Simulation summary

| Compound | Space group | Method | Result |
|---|---|---|---|
| C$_{14}$H$_{14}$S$_2$ | P2$_1$/c | r²SCAN+rVV10 | C–H nearest-neighbor distance 1.08 angstrom; C–C nearest-neighbor distance 1.39 angstrom; C–S nearest-neighbor distance 1.76 angstrom |
| LaNi$_2$Cu$_3$ | P6/mmm | r2SCAN | Ni–Cu nearest-neighbor distance 2.49 angstrom; La–Ni nearest-neighbor distance 2.89 angstrom |
| Ce2W2N5H | Amm2 | r2SCAN | W–N nearest-neighbor distance 1.92 angstrom; W–H nearest-neighbor distance 1.98 angstrom; Ce–H nearest-neighbor distance 2.48 angstrom; Ce–N nearest-neighbor distance 2.56 angstrom |
| ScPuBr5 | P21/m | r²SCAN+rVV10 | Sc–Br nearest-neighbor distance 2.73 angstrom; Pu–Br nearest-neighbor distance 2.97 angstrom |